Pt4Zn3Ga (I4/mmm)
functional: PET-OMat-S (machine-learned potential)
lowest optical phonon at the zone centre (negative if imaginary): 61.60 cm⁻¹

BaGeOsO6 (P312)
functional: MACE-MPA-0 (machine-learned potential)
lowest optical phonon at the zone centre (negative if imaginary): 74.56 cm⁻¹